Computed values

1. Mg3WN4 in #12, +1% biaxial strain in the (001) plane, other dimensions held: RS-DDH theoretical E_gap 3.47 eV
2. Ti6Mn5Al in #71: MS-PBEl (remark: doubtful: it includes the strain energy of another functional's geometry) formation enthalpy -0.26 eV/atom
3. NaHSe in #40: r2SCAN+D3(BJ) (remark: doubtful: it relaxed to a cell whose proportions differ from the given one's by over 8%) mean atomic volume 21.0 Å³ per atom
4. Li2PbF6 in #162: r²SCAN (remark: doubtful) direction-averaged hole mass mh (harmonic mean) 5.517 m₀
5. VCl3, two-dimensional crystal: LDA magnetic moment 0.50 μ_B/atom
6. TiNbSb in #129: PBEsol bulk modulus 148 GPa
7. UNI, two-dimensional crystal: PBEsol+U magnetic moment 0.67 μ_B/atom
8. Nb3MoCu2Al6 in #156, +1.5% shear strain between [11-20] and [0001]: r²SCAN density of states within about 0.4 eV of the Fermi energy 0.309 states/eV per atom, strain energy 1.222 meV/atom, τ 1.754 GPa
9. VMnIrRh in #47, +4.5% biaxial strain in the (001) plane: v2-sregTM (remark: doubtful) density of states within about 0.2 eV of the Fermi energy 0.898 states/eV per atom, mean Fermi velocity ⟨vF⟩ 3.771 10⁵ m/s, degree of spin polarisation around EF -28.83 %, largest atomic spin magnetic moment 2.594 μB
10. Rh2GeAs in #26: rev-vdW-DF2 density of states within about 0.2 eV of the Fermi energy 0.194 states/eV per atom
11. Sr2SH2 in #139: PBEsol (remark: doubtful) direction-averaged hole mass mh (harmonic mean) 1.272 m₀
12. AgCuAlInS4 in #82: MACE-MPA-0 (machine-learned potential) bulk modulus 63 GPa
13. Ga2Al5As2Sb5 in R3m: PBEsol (remark: doubtful: the gap is so narrow that the bands may be inverted) direction-averaged hole mass mh (harmonic mean) 0.119 m₀
14. Hf4CuAl in #123: PET-OMat-S (machine-learned potential) lowest optical-branch frequency at the BZ center (negative for an imaginary mode) 64.42 cm⁻¹
15. Al3B4N6As in #160, -0.8% biaxial strain in the (0001) plane: PBEsol optical reflectivity at a wavelength of 589 nm 11.82 %, index of refraction n for 589 nm light 1.997, k at 589 nm 0.277, index of refraction n for 193 nm light 2.752, k at 193 nm 1.173
16. ZrTa4 in #69: EAM (force field) (remark: without LO-TO splitting) highest-frequency Γ mode without LO–TO splitting 186 cm⁻¹